## NbMo (space group P4/nmm), (100) surface, thickness t = 9.0 Å
PBEsol results
calculated E_gap: 0.00 eV

## K3ReH6 (space group Fm-3m)
HSE06 results
calculated E_gap: 0.00 eV

## ZrWMoN2 (space group Cc), (010) surface, thickness t = 10.4 Å
HSE06 results
calculated E_gap: 0.00 eV

## InAl4P4As (space group R3m), (11-20) surface, thickness t = 5.9 Å
HSE06 results
calculated E_gap: 1.12 eV

## MgCu3Ga2 (space group P63/mmc)
WC results
calculated E_gap: 0.00 eV

## MgVI4 (space group P2/m), sheet, 1L nanosheet
HSE06+D3 results
calculated E_gap: 3.65 eV

## hcp erbium
LDA+U results
calculated E_gap: 0.00 eV
measured: band gap 0 eV (a metal, no gap)

## Cd3SnTe4 (space group Pm-3m)
PBEsol results
calculated E_gap: 0.00 eV

## Mg3Y4Ru2 (space group P2/m), (110) surface, thickness t = 6.8 Å
HSE06 results
calculated E_gap: 0.00 eV

## NiIn2 (space group Fddd), (010) surface, thickness t = 9.4 Å
r2SCAN+rVV10 results
calculated E_gap: 0.00 eV

## Ca2MgPd2 (space group Immm)
WC results
calculated E_gap: 0.00 eV

## MgHf4N5 (space group I4/m), (100) surface, thickness t = 10.6 Å
r2SCAN results
calculated E_gap: 0.00 eV